* H at O's lattice site in an m-HfO$_2$(001) stack between Ti$_3$AlC(001) electrodes, interface 1, 1.6 Å from the electrode's outermost plane, site bonded to 2 Hf and 1 Ti, 7.5×10¹³ /cm²: HSE06 (remark: one site in one model; run without spin) number of electrons transferred from the defect to the electrode (Bader) -0.13, hydrogen Bader charge -0.78 e
* low-density amorphous InGaZnO$_4$ (5.24 g/cm³), O atom (bonded to 1 Ga and 2 Zn; 3.83 Å from the defect) at interstitial H (charge -1; as a hydroxyl; nearest metals Zn at 2.4 Å, Zn at 2.4 Å, Ga at 2.7 Å, In at 3.0 Å and Zn at 3.4 Å): LAK on r2SCAN geometries (remark: such values missed their lab check; a learned potential made the glass; metals trap two of the electrons, and in HSE06 such forms are almost never as stable as charge +1; includes a lasting rearrangement of the glass) NQCC C_Q for ¹⁷O 4.56 MHz